formula & system & method & remark & molecular adsorption energy (negative if bound) [eV] \\
\hline
methylated a-SiO₂ representing SiOCH, with surface densities of 2.8 nm⁻² for Si-CH₃ and 1.4 nm⁻² for OH & bis(ethylcyclopentadienyl)ruthenium adsorbed on a full inhibitor layer of butyltrihydroxysilane (bound by Si(nBu)(OH)3 → SiC4H11O3* + H*; 2.8 per nm²), less one molecule per cell,, slab cell with a surface area of 1.45 nm² & HSE06-D3(BJ)//r2SCAN+rVV10 & not checked against measurements; one patch of a glass that a learned potential made; the slab may have a lower form & -0.96 \\
clean (110) facet of W & tetrakis(dimethylamido)hafnium adsorbed on a full inhibitor layer of butanoic acid (bound by nPrCOOH → C4H7O* + O* + ½ H2; 4.0 per nm²), slab cell with a surface area of 1.48 nm² & r2SCAN+rVV10 & not checked against measurements & -0.98 \\
(0001) surface of ruthenium with all fcc hollow sites occupied by hydrogen atoms & bis(ethylcyclopentadienyl)ruthenium adsorbed, slab cell with a surface area of 1.01 nm² & rev-vdW-DF2//r2SCAN+rVV10 & not checked against measurements & -0.84 \\
amorphous Si₃N₄ surface with 4.3 NH₂ nm⁻² and 4.3 NH nm⁻² & Co(CO)3(NO) adsorbed, slab cell with a surface area of 1.16 nm² & ωB97M-V//r2SCAN+rVV10 & not checked against measurements; its electronic state is in doubt; one patch of a glass that a learned potential made; the reference surface relaxed to a lower form; the slab has a lower form & -0.59 \\